DFT results

| formula | space group | system | functional | remark | formation energy per atom [eV per atom] |
|---|---|---|---|---|---|
| Cd1 Mg2 O6 Zn3 | R3, rhombohedral | - | r²SCAN+rVV10 | - | -1.99 |
| Bi1 Sb1 Se1 Te2 | R3m, rhombohedral | ultrathin sheet, 1 ML | revPBE+D3(BJ) | doubtful: it includes the strain energy of another functional's geometry | -0.12 |
| Ga3 Ge4 Te4 Tl1 | Cm, monoclinic | - | PBE+D3(BJ) | - | -0.14 |
| O14 P4 Ti1 V1 | P1, triclinic | - | r2SCAN | - | -2.55 |